{"compound": "aluminum arsenate", "space_group": "F-43m", "method": "evGW0@PBEsol", "calculated Eg (direct) [eV]": 8.550}
{"compound": "CdZn3Se3Te", "space_group": "Pmm2", "system": "+2.4% strain along the [010] axis, no transverse cell relaxation", "method": "r2SCAN", "minimum optical phonon frequency ω_min at the Γ point (imaginary modes negative) [cm⁻¹]": 46.81}
{"compound": "Cu4Al", "space_group": "C2/m", "method": "HSE06", "density of electronic states g(E) within roughly 0.2 eV on either side of the Fermi level [states/eV per atom]": 0.229}
{"compound": "Mg2Zn3S4Se", "space_group": "I-4m2", "method": "PBEsol", "remark": "doubtful: two programs disagree under PBEsol", "minimum optical phonon frequency ω_min at the Γ point (imaginary modes negative) [cm⁻¹]": 53.19}
{"compound": "strontium gallate", "space_group": "Pnma", "system": "in the unit cell of SrAl2O4", "method": "r2SCAN", "minimum optical phonon frequency ω_min at the Γ point (imaginary modes negative) [cm⁻¹]": 103.5}
{"compound": "Ba2Nb2O7", "space_group": "C2/m", "system": "+3% axial strain in the [010] direction", "method": "optB86b-vdW", "calculated band gap [eV]": 4.27}
{"compound": "Li2Cu2TiS4", "space_group": "I-42m", "method": "v2-sregTM", "calculated Eg (direct) [eV]": 1.917}
{"compound": "BaZrN2", "space_group": "P4/nmm", "system": "under 12 GPa", "method": "PBEsol", "remark": "without LO-TO splitting", "highest-frequency Γ mode without LO–TO splitting [cm⁻¹]": 758}
{"compound": "RuIrGeSi", "space_group": "P4mm", "method": "PBEsol", "Debye temperature ΘD from the average sound velocity [K]": 320.7}
{"compound": "SbPO5", "space_group": "P4/nmm", "method": "r2SCAN", "max. Γ phonon freq. (computed cell) [cm⁻¹]": 1161}
{"compound": "Pd9InSb2", "space_group": "P-3m1", "system": "+4.5% shear deformation between [0001] and [1-100]", "method": "PBEsol", "density of electronic states g(E) within roughly 0.4 eV on either side of the Fermi level [states/eV per atom]": 0.385, "E_strain [meV per atom]": 5.163, "stress in shear [GPa]": 2.256}
{"compound": "Sr2HgGe", "space_group": "I4/mmm", "method": "SCAN", "volume per atom [Å³ per atom]": 29.3}
{"compound": "cesium dichlorobromide", "space_group": "P6_3/mmc", "method": "r2SCAN", "volume per atom [Å³ per atom]": 51.3}
{"compound": "LaBiO2Te", "space_group": "I4mm", "method": "HSE06", "calculated Eg (direct) [eV]": 1.839, "directionally averaged hole effective mass (harmonic mean) [m_0]": 0.521}
{"compound": "KIrS2", "space_group": "P-3m1", "method": "LDA", "minimum optical phonon frequency ω_min at the Γ point (imaginary modes negative) [cm⁻¹]": 108.5}
{"compound": "GaB3Sb3As", "space_group": "Pmm2", "method": "PBEsol", "G_VRH [GPa]": 70.23, "Young's modulus (Voigt–Reuss–Hill average) [GPa]": 168.5, "VRH Poisson's ratio": 0.200, "hardness (Vickers, empirical estimate) [GPa]": 10.61, "longitudinal sound speed in the polycrystalline material [km s⁻¹]": 5.614}